Simulation summary

We ran HSE06 on Cd₃Se₄TeZn₂ in C2 and found that its computed minimum direct band gap is 1.69 eV.
When SiTe₄Zn₂ in I-4 is calculated with r²SCAN+rVV10, the heat of formation is -0.3 eV atom⁻¹.
We ran RPBE on the (100) surface of AuAs2 in C2/c (slab: large) (remark: relaxed again to a volume 8% larger than its try's) and found that its RPBE adsorption energy of OH is 0.28 eV, its RPBE adsorption energy of CH₃ is 0.47 eV and its RPBE adsorption energy difference (OH minus CH₃) is -0.19 eV.
We ran r2SCAN on sodium metazirconate (Na₂ZrO₃) in C2/m and found that its magnetic moment is 0.0 μB/atom.